Task: estimate the DFT (PBEsol) result for trigonal ordered CuGa0.5Al0.5O2 (P-3m1).
Answer: elastic stiffness constant C33 545.5 GPa, elastic stiffness constant C44 34.24 GPa, Poisson's ratio (Hill) 0.320, longitudinal sound speed in the polycrystalline material 6.859 km s⁻¹, transverse elastic wave velocity in the polycrystal 3.528 km s⁻¹ and Debye temperature derived from elastic moduli 539.0 K